## IrSiTe (space group #14), (001) facet, Te termination above Si
r2SCAN results
half the trace of the surface stress tensor (tensile positive): 0.1 N/m